Simulation summary

α-cristobalite SiO2(101) with 4.9 single silanols per nm², band of the Si-O stretch of OH bonded to Si (one mode per cell) at the reacting site after the step O-SiMe3* + GaMe3 → O-GaMe2* + SiMe4 (earlier: SiMe3(NMe2) binds at O-H and loses NMe2 as HNMe2), 1.6 nm² cell / rev-vdW-DF2 (remark: not checked against measurements; the product may have lower forms) / infrared intensity (per cell, field normal to the surface): 49 km/mol